Crystal, Case, Method, Remark, Result
Zr in place of one Mo atom 3.1 Å below the Si-terminated tetragonal MoSi2(112) surface, -, rev-vdW-DF2, this method missed its lab check on pure metals, "energy to replace one molybdenum atom with zirconium using the elemental solids as reservoirs 0.61 eV; seg. energy (ref. like site at depth 5.0 Å, negative favors this site) -0.44 eV"
substitutional Zr at the Ir site 4.4 Å below the Al/Ir-terminated IrAl(110) surface, -, RPBE on rescaled rev-vdW-DF2 geometries, the same calculation in rev-vdW-DF2 missed its lab check on pure metals, energy to replace one iridium atom with zirconium using the elemental solids as reservoirs 2.10 eV
Cu(111) slab with a single P-for-Cu substitution at 4.1 Å depth, -, BEEF-vdW on rescaled rev-vdW-DF2 geometries, the same calculation in rev-vdW-DF2 missed its lab check on pure metals, E_form(P_Cu) with respect to PH3(g) − 3/2 H2(g) and solid Cu 0.04 eV
single F_Si defect in the first atomic layer of Co/Si-terminated CoSi(100), F moves off-site on relaxation, BEEF-vdW on rescaled rev-vdW-DF2 geometries, the same calculation in rev-vdW-DF2 missed its lab check on pure metals; the clean slab may be magnetic, "substitution energy ΔE_sub (F source: HF gas minus 0.5 H2, Si sink: solid Si) 1.44 eV"
single Al_Rh defect on a site 4.5 Å under the stepped (211) surface of Rh, -, BEEF-vdW on rescaled rev-vdW-DF2 geometries, the same calculation in rev-vdW-DF2 missed its lab check on pure metals, energy to replace one rhodium atom with aluminum using the elemental solids as reservoirs -1.71 eV
"In_Ti in γ-TiAl(110) (Al termination, site depth 1.3 Å)", 4-atom cell indexing, r2SCAN+rVV10 on rescaled rev-vdW-DF2 geometries, the same calculation in rev-vdW-DF2 missed its lab check on pure metals; the slab may have a lower magnetic state, "E_form(In_Ti) with respect to InH3(g) − 3/2 H2(g) and solid Ti -1.75 eV; seg. energy (ref. like site at depth 4.2 Å, negative favors this site) -0.59 eV"
As in place of one Si atom 0.4 Å below the Si-terminated TaSi2(10-12) surface, -, BEEF-vdW on rescaled rev-vdW-DF2 geometries, the same calculation in rev-vdW-DF2 missed its lab check on pure metals, "E_form(As_Si) with respect to AsH3(g) − 3/2 H2(g) and solid Si -1.50 eV; seg. energy (ref. like site at depth 4.2 Å, negative favors this site) -1.37 eV"
P-doped Mo(110) (one substitutional P in the topmost layer), -, RPBE on rescaled rev-vdW-DF2 geometries, the same calculation in rev-vdW-DF2 missed its lab check on pure metals, "E_form(P_Mo) with respect to PH3(g) − 3/2 H2(g) and solid Mo -1.53 eV; seg. energy (ref. like site at depth 4.4 Å, negative favors this site) -1.82 eV"
"Mg-substituted Al3Ta(110) (Al-terminated, one Al → Mg, site depth 4.0 Å)", -, BEEF-vdW on rescaled rev-vdW-DF2 geometries, the same calculation in rev-vdW-DF2 missed its lab check on pure metals, energy to replace one aluminum atom with magnesium using the elemental solids as reservoirs 0.96 eV
single Zn_Ir defect on a site 0.7 Å under the stepped (211) surface of Ir, -, RPBE on rescaled rev-vdW-DF2 geometries, the same calculation in rev-vdW-DF2 missed its lab check on pure metals, "energy to replace one iridium atom with zinc using the elemental solids as reservoirs -0.84 eV; seg. energy (ref. like site at depth 4.6 Å, negative favors this site) -0.93 eV"
Sb-doped Ru(0001) (one substitutional Sb in the topmost layer), -, r2SCAN+rVV10 on rescaled rev-vdW-DF2 geometries, the same calculation in rev-vdW-DF2 missed its lab check on pure metals, "E_form(Sb_Ru) with respect to SbH3(g) − 3/2 H2(g) and solid Ru -3.36 eV; seg. energy (ref. like site at depth 4.2 Å, negative favors this site) -2.90 eV"
Ga in place of one Si atom 2.5 Å below the Ni/Si-terminated NiSi(111) surface, axes b < a < c, BEEF-vdW on rescaled rev-vdW-DF2 geometries, the same calculation in rev-vdW-DF2 missed its lab check on pure metals, "E_form(Ga_Si) with respect to GaH3(g) − 3/2 H2(g) and solid Si -1.02 eV; seg. energy (ref. like site at depth 4.9 Å, negative favors this site) 0.09 eV"
Pd(100) slab with a single Ru-for-Pd substitution at 3.9 Å depth, -, RPBE on rescaled rev-vdW-DF2 geometries, the same calculation in rev-vdW-DF2 missed its lab check on pure metals, energy to replace one palladium atom with ruthenium using the elemental solids as reservoirs 0.49 eV
MnP-type RhSi(011) slab with one O-for-Si substitution 1.4 Å from its Si-terminated surface, "indexed with b < a < c, O off-site after relaxation", r2SCAN+rVV10 on rescaled rev-vdW-DF2 geometries, the same calculation in rev-vdW-DF2 missed its lab check on pure metals, "substitution energy ΔE_sub (O reservoir: H2O gas minus H2, Si reservoir: solid Si) 2.83 eV; seg. energy (ref. like site at depth 4.2 Å, negative favors this site) -1.11 eV"
substitutional Pd at a top-layer Si site of the Si-terminated C54-TiSi2(111) surface, a < b < c setting, r2SCAN+rVV10 on rescaled rev-vdW-DF2 geometries, "the same calculation in rev-vdW-DF2 missed its lab check on pure metals; the clean surface is partly reconstructed; metastable, as the impurity lies lower away from the site", "energy to replace one silicon atom with palladium using the elemental solids as reservoirs 0.49 eV; seg. energy (ref. like site at depth 4.4 Å, negative favors this site) -0.25 eV"
F in place of one Al atom 4.2 Å below the Al/Ru-terminated RuAl(110) surface, -, r2SCAN+rVV10 on rescaled rev-vdW-DF2 geometries, the same calculation in rev-vdW-DF2 missed its lab check on pure metals; the slab may have a lower magnetic state, "substitution energy ΔE_sub (F source: HF gas minus 0.5 H2, Al sink: solid Al) 5.91 eV"
Mo incorporated at one Si lattice site lying 2.1 Å under the mixed Ru/Si termination of CsCl-type RuSi(110), -, rev-vdW-DF2, this method missed its lab check on pure metals, "energy to replace one silicon atom with molybdenum using the elemental solids as reservoirs 1.56 eV; seg. energy (ref. like site at depth 4.2 Å, negative favors this site) -0.57 eV"
W in place of one Al atom 2.4 Å below the Al(111) surface, -, RPBE on rescaled rev-vdW-DF2 geometries, the same calculation in rev-vdW-DF2 missed its lab check on pure metals, "energy to replace one aluminum atom with tungsten using the elemental solids as reservoirs 0.03 eV; seg. energy (ref. like site at depth 4.7 Å, negative favors this site) 0.38 eV"
Si-terminated ZrSi2(021) with one Zr atom 4.6 Å below the surface replaced by B, "axes c < a < b, B relaxes off the site", r2SCAN+rVV10 on rescaled rev-vdW-DF2 geometries, "the same calculation in rev-vdW-DF2 missed its lab check on pure metals; a host atom moved far off its site; metastable, as the impurity lies lower away from the site", E_form(B_Zr) with respect to BH3(g) − 3/2 H2(g) and solid Zr 4.84 eV
"C-substituted PtSi(011) (Si-terminated, one Si → C, site depth 5.1 Å)", "indexed with b < a < c, C off-site after relaxation", BEEF-vdW on rescaled rev-vdW-DF2 geometries, the same calculation in rev-vdW-DF2 missed its lab check on pure metals, "substitutional incorporation energy (C supplied by gaseous CH4 minus 2 H2, displaced Si going to crystalline Si) 4.69 eV"
substitutional Ge at the Ni site 2.1 Å below the Al/Ni-terminated NiAl(110) surface, -, r2SCAN+rVV10 on rescaled rev-vdW-DF2 geometries, "the same calculation in rev-vdW-DF2 missed its lab check on pure metals; metastable, as a structure with a displaced host atom lies lower", "Ge-for-Ni substitutional energy E_subst (reference states: pure solid Ge, pure ferromagnetic solid Ni) 1.98 eV; seg. energy (ref. like site at depth 4.2 Å, negative favors this site) -0.60 eV"
O in place of one Cu atom 3.5 Å below the Al-terminated θ-CuAl2(001) surface, O relaxes off the site, r2SCAN+rVV10 on rescaled rev-vdW-DF2 geometries, "the same calculation in rev-vdW-DF2 missed its lab check on pure metals; metastable, as the impurity lies lower away from the site", "substitution energy ΔE_sub (O reservoir: H2O gas minus H2, Cu reservoir: solid Cu) 0.33 eV"
O in place of one Ni atom in the top plane of the ferromagnetic Ni(111) surface, O relaxes off the site, RPBE on rescaled rev-vdW-DF2 geometries, "the same calculation in rev-vdW-DF2 missed its lab check on pure metals; metastable, as the impurity lies lower away from the site", "substitutional defect formation energy E_f (μ_O from gas-phase H2O minus H2, μ_Ni from the ferromagnetic elemental solid) 1.63 eV; seg. energy (ref. like site at depth 4.0 Å, negative favors this site) -1.73 eV"
Zn substituting for one Al atom at a depth of 4.3 Å in Al/Rh-terminated RhAl(110), -, RPBE on rescaled rev-vdW-DF2 geometries, the same calculation in rev-vdW-DF2 missed its lab check on pure metals, energy to replace one aluminum atom with zinc using the elemental solids as reservoirs 1.09 eV